NbW intermetallic (Cmmm, no. 65), (010) surface plane, film thickness 11.4 Å by GGA-PBEsol (remark: doubtful: it includes the strain energy of another functional's geometry) => surface energy 3.03 J m⁻²